Within SevenNet-l3i5 (machine-learned potential), CuAl<sub>4</sub> (space group R-3m) is found to have a C<sub>44</sub> of 29.72 GPa, a Poisson's ratio ν<sub>H</sub> in the Hill approximation of 0.362, a speed of sound (longitudinal, polycrystalline) of 5.852 km s⁻¹, an aggregate shear-wave velocity V<sub>S</sub> of 2.721 km s⁻¹ and a θ<sub>D</sub>^el of 368.2 K.